Q: What does DFT (PBEsol) give for a neutral Ir-on-Fe antisite (next to 4 Fe and 4 Ir) in Fe3Ir [P4/mmm] (32-atom cell)?
A: The D(E) averaged from about 0.4 eV below to about 0.4 eV above E_F is 0.916 states/eV per atom, the spin polarization near E_F is -6.08 %, the total spin magnetic moment of the cell is 66.49 μ_B and the largest single-site spin moment (m_max) is 2.725 μ_B.

Q: What does mBEEF give for the (100) facet of Sc3SiSe [No. 11] (14.9 Å thick film)?
A: The D(E) averaged from about 0.2 eV below to about 0.2 eV above E_F is 0.812 states/eV per atom.

Q: What does DFT (PBEsol) give for a 2D sheet of UWO4F4 (remark: doubtful: the cell and its end members may not have kept one structure)?
A: The mixing enthalpy ΔH_mix with respect to UO2F2 and WO2F2 in the same 2D structure is 7.450 meV/atom.

Task: estimate the DFT (PBEsol) result for IrPdNi4Ge4Si2 [I4mm].
Answer: v_L (polycrystal) 5.099 km s⁻¹, v_t (polycrystal) 2.440 km s⁻¹ and Debye temperature from elastic constants 342.0 K

Q: What does DFT (PBEsol) give for the (10-11) facet of Co3Ge2 [No. 166] (16.6 Å thick film)?
A: The nearest-neighbor distance averaged over all atoms is 2.372 Å, the slab thickness between the outermost nuclei is 15.60 Å and the minimum interatomic distance is 2.343 Å.

Q: What does HISS give for the (10-10) facet of B8 BaO (16.2 Å thick film) (remark: doubtful: it includes the strain energy of another functional's geometry)?
A: The surface formation energy is 0.7 J/m².

Q: What does rigid-ion Morse (force field) give for ZnSi2O5 [No. 63] (remark: doubtful: it relaxed to a cell whose proportions differ from the given one's by over 8%)?
A: The B_0 is 154 GPa.

Q: What does DFT (PBEsol) give for the (100) facet of Ti2MoGa2 [No. 127] (13.5 Å thick film)?
A: The calculated band-gap energy is 0.0 eV.

Task: estimate the vdW-DF2 result for the (0001) facet of AuAl [No. 193] (9.5 Å thick film).
Answer: work function φ 4.9 eV

Q: What does PET-MAD-S 1.6 (machine-learned potential) give for SnPtS2Te2 [No. 44]?
A: The atomic volume is 27 Å³/atom.

Task: estimate the DFT-LDA result for a 2D sheet of In3Ga3Se4Te2 [No. 8] (2 ML).
Answer: hole effective mass (harmonic mean over directions) 2.054 m_e

Q: What does r2SCAN meta-GGA give for the (100) surface of MoAl [P4/nmm] (8.0 Å film)?
A: The nearest-neighbor distance averaged over all atoms is 2.608 Å, the slab thickness between the outermost nuclei is 6.488 Å and the minimum interatomic distance is 2.496 Å.

Task: estimate the r2SCAN meta-GGA result for the (100) facet of NiAu2CuSn2 [No. 71] (7.9 Å thick film) (remark: doubtful).
Answer: D(E) averaged from about 0.2 eV below to about 0.2 eV above E_F 0.373 states/eV per atom

Task: estimate the r2SCAN meta-GGA result for Zr5In [No. 65].
Answer: D(E) averaged from about 0.2 eV below to about 0.2 eV above E_F 1.108 states/eV per atom

Q: What does r²SCAN+SOC give for Mg substituting for Cu in Sr2CuO3 [Immm] (1 in 5)?
A: The D(E) averaged from about 0.4 eV below to about 0.4 eV above E_F is 0.125 states/eV per atom.

Q: What does HISS give for BaScCuTe3 [No. 63]?
A: The calculated largest eigenvalue gap in the neighborhood of the Fermi level is 1.157 eV and the calculated gap between the highest occupied and lowest unoccupied levels is 1.157 eV.

Task: estimate the MS1 result for the (101) surface of La2Y4Sn3O2 [I4/mmm] (13.7 Å film).
Answer: work function φ 2.6 eV

Q: What does r²SCAN+rVV10 give for Au_Pd in MgPd2Ag [No. 123] (site fraction 1/16) (remark: doubtful: the average over energy may be far from the value at the Fermi level itself, and can even change the other way)?
A: The D(E) averaged from about 0.4 eV below to about 0.4 eV above E_F is 0.298 states/eV per atom.

Q: What does DFT (PBEsol) give for the (11-20) facet of ordered In0.5Al0.5Te [No. 160] (10.1 Å thick film)?
A: The calculated min. direct gap is 0.476 eV.

Task: estimate the DD-r²SCANH result for N_O (next to 1 H and 1 P) in ferroelectric RbH2PO4 (site fraction 1/16) (remark: doubtful).
Answer: calculated largest eigenvalue gap in the neighborhood of the Fermi level 7.102 eV

Task: estimate the DFT (PBEsol) result for neutral Pd_Al in FePd6Al [No. 123] (32 atoms per supercell, pure elements as reference).
Answer: E_form 2.3 eV

Task: estimate the r2SCAN meta-GGA result for neutral Va_Sb (site 2 of 4) in In2Al5P3Sb4 [No. 8] (42 atoms per supercell, pure elements as reference).
Answer: E_form 3.7 eV

Q: What does optB88-vdW give for the (101) facet of BaPbCl4 [No. 123] (4.1 Å thick film)?
A: The surface formation energy is 0.4 J/m².

Task: estimate the SevenNet-l3i5 (machine-learned potential) result for NiPdZn10 [No. 44].
Answer: formation energy per atom -0.2 eV atom⁻¹